DFT results

With r²SCAN+rVV10, we obtain for Zr substituting for Hg in zinc-blende HgSe (F-43m) (1 in 16) (remark: doubtful) a substitution energy of -1.4 eV.
Calculations on Zr-site Sc (next to 5 Rh and 3 Ru) in trigonal Rh₂RuZr₃ (P-3m1) (1/18 substitution) with r²SCAN+D3(BJ)+SOC (remark: doubtful: it includes the strain energy of another functional's geometry) yield a substitution energy of -0.6 eV.
With HSE06 hybrid DFT, we obtain for Si-site Pb in tetragonal SiZr₂ (I4/mcm) (1/8 substitution) a substitution energy of 2.2 eV.
With r²SCAN+rVV10, we obtain for Ni-site Pd in tetragonal Al₃CoNiPt (P4/mmm) (1/8 substitution) a substitution energy of -0.2 eV.
Calculations on S substituting for Se (site 1 of 3) in Sn5TeSe5 (P-1) (1 in 15) with PET-MAD-S 1.6 (machine-learned potential) yield a substitution energy of 0.0 eV.
With MS-PBEl, we obtain for Ti-site Pd in B2 CoTi (1/16 substitution) (remark: doubtful: it includes the strain energy of another functional's geometry) a substitution energy of 0.5 eV.
With HSE06+D3(BJ), we obtain for S-site F (next to 1 Mo and 2 Nb) in orthorhombic Mo₂NbReS₈ (Pmm2) (1/16 substitution) a substitution energy of -1.7 eV.
Calculations on In substituting for Ga in Ti6Ga2P (P-62m) (1 in 6) with vdW-DF3-opt2 yield a substitution energy of 1.1 eV.
Calculations on Y-site La in thortveitite-type O₇Si₂Y₂ (1/6 substitution) with r2SCAN meta-GGA yield a substitution energy of 0.4 eV.
With AM05, we obtain for Ti-site Zr in Ruddlesden–Popper O₇Sr₃Ti₂ (1/8 substitution) (remark: doubtful: it includes the strain energy of another functional's geometry) a substitution energy of 0.1 eV.
With BEEF-vdW, we obtain for Te substituting for I (5-fold site) in CsCaI3 (Cmcm) (1 in 18) (remark: doubtful: it includes the strain energy of another functional's geometry) a substitution energy of 2.2 eV.
Calculations on W substituting for Ge in Hf3Ge2 (P4/mbm) (1 in 12) with rev-vdW-DF2 (remark: doubtful: it includes the strain energy of another functional's geometry) yield a substitution energy of 2.7 eV.